Simulation summary

TiTaB4 (#191) by r²SCAN → bulk elastic modulus 288 GPa
K7Nb4Se12 (#189) by r2SCAN+rVV10 (remark: the magnetic order is undecided) → maximum magnetic moment on an individual atom 0.64 μB, μ_0M 0.05 T, abs(P(E_F)) 100 %, ferromagnetic stabilization energy relative to the lowest competing magnetic order 1 meV per magnetic atom
Sr5As2S2 (#63) by r²SCAN → V/N 29.4 Å3/atom
Re3MnC (P63mc) by r²SCAN → net magnetization 0.00 μ_B/atom
CdSbAs(110) surface (#24) by r2SCAN+rVV10 (remark: may be polar) → surface energy per unit area 0.80 J/m2
aluminum orthophosphate (AlPO4) (#14) by r²SCAN → formation energy from the elements -2.83 eV/atom [lab value: AlPO4 (phase not stated): formation enthalpy -1733.8 kJ/mol (single crystal, 298 K)]
AlOI (Pca21) by the RPA on formation and cohesion (on r2SCAN's orbitals) → formation energy E_f at the RPA level -2.20 eV/atom, RPA atomization energy per atom 4.49 eV/atom
Sr2YAlO5 (P21/c) by r2SCAN+rVV10 → V/N 14.4 Å3/atom